First-principles data

We ran r2SCAN+rVV10 with HSE06 band edges on ML ZrS2 in contact with TaS2 (remark: this method failed a lab check: a barrier's change between two contacts, against spectra) and found that its n-type SBH is 1.02 eV and its p-type SBH is 0.970 eV. We ran r2SCAN+rVV10 with HSE06 band edges on ML MoSe2 in contact with Pt(111) (remark: this method failed a lab check: a barrier's change between two contacts, against spectra) and found that its n-type SBH is 1.04 eV and its p-type SBH is 0.763 eV. When I4/mmm TiAl3(112) on F-43m BN(110) is calculated with r2SCAN+rVV10 with HSE06 band edges (remark: this method failed a lab check: a barrier's change between two metals on one substrate), the n-type SBH is 2.82 eV and the p-type SBH is 2.98 eV. We ran r2SCAN+rVV10 with HSE06 band edges on ML InSe in contact with IrO2(110) (remark: this method failed a lab check: a barrier's change between two contacts, against spectra) and found that its n-type SBH is 0.921 eV and its p-type SBH is 1.49 eV. We ran r2SCAN+rVV10 with HSE06 band edges on Ta2AlC(0001) [P6_3/mmc] deposited on AlN(10-10) [P6_3mc], lattice match 4 (remark: this method failed a lab check: a barrier's change between two metals on one substrate) and found that its n-type SBH is 2.45 eV and its p-type SBH is 3.20 eV. When Y2BiO2(001) [I4/mmm] deposited on BaSnO3(100) [Pm-3m] is calculated with r2SCAN+rVV10 with HSE06 band edges (remark: this method failed a lab check: a barrier's change between two metals on one substrate), the n-type SBH is -1.40 eV and the p-type SBH is 3.98 eV. When Mo2C(101) [Pbcn] deposited on BaSnF6(11-20) [R-3] is calculated with r2SCAN+rVV10 with HSE06 band edges (remark: this method failed a lab check: a barrier's change between two metals on one substrate), the n-type SBH is 0.638 eV and the p-type SBH is 7.11 eV. When ML antimonene in contact with NiAl(110) is calculated with r2SCAN+rVV10 with HSE06 band edges (remark: this method failed a lab check: a barrier's change between two contacts, against spectra), the n-type SBH is 0.655 eV and the p-type SBH is 0.814 eV. We ran r2SCAN+rVV10 with HSE06 band edges on SrMg(110) [Pm-3m] deposited on GdNbO4(110) [C2/c] (remark: this method failed a lab check: a barrier's change between two metals on one substrate; 4f levels left out) and found that its n-type SBH is 0.455 eV and its p-type SBH is 4.73 eV. When R-3c Ni3C(01-12) on P42/mnm GeO2(110), fit 2 is calculated with r2SCAN+rVV10 with HSE06 band edges (remark: this method failed a lab check: a barrier's change between two metals on one substrate), the n-type SBH is 0.536 eV and the p-type SBH is 3.21 eV. When P6/mmm LaGa2(0001) on P63mc AlN(11-20) is calculated with r2SCAN+rVV10 with HSE06 band edges (remark: this method failed a lab check: a barrier's change between two metals on one substrate), the n-type SBH is 2.64 eV and the p-type SBH is 3.00 eV. When ScSb(100) [Fm-3m] deposited on SrS(100) [Fm-3m], lattice match 2 is calculated with r2SCAN+rVV10 with HSE06 band edges (remark: this method failed a lab check: a barrier's change between two metals on one substrate), the n-type SBH is 1.63 eV and the p-type SBH is 1.79 eV. When Pt(111) [Fm-3m] deposited on BeSe(110) [F-43m], lattice match 2 is calculated with r2SCAN+rVV10 with HSE06 band edges (remark: this method failed a lab check: a barrier's change between two metals on one substrate), the n-type SBH is 1.73 eV and the p-type SBH is 1.61 eV. We ran r2SCAN+rVV10 with HSE06 band edges on P42/mnm RuO2(101) on C2/c CaGa4O7(100) (remark: this method failed a lab check: a barrier's change between two metals on one substrate) and found that its n-type SBH is 1.22 eV and its p-type SBH is 3.26 eV. We ran r2SCAN with HSE06 band edges on TiAl in contact with CdSe(0001) (remark: this method failed a lab check: a barrier's change between two contacts on one III–V crystal; this method failed a lab check: a barrier's change between two nitrides or other such compounds on Si or Ge) and found that its n-type SBH is -0.247 eV and its p-type SBH is 1.66 eV. When TiN(001) on Ta2O5(111) (B-type pentoxide structure) is calculated with r2SCAN+rVV10 with HSE06 band edges, the n-type SBH is 0.773 eV.